DFT results

According to r2SCAN, NaCu2(SeO4)2(OH)2 in C2/m has a H–O nearest-neighbor distance of 0.98 Å, a Se–O nearest-neighbor distance of 1.61 Å, a Cu–O nearest-neighbor distance of 1.86 Å and a Na–O nearest-neighbor distance of 2.51 Å.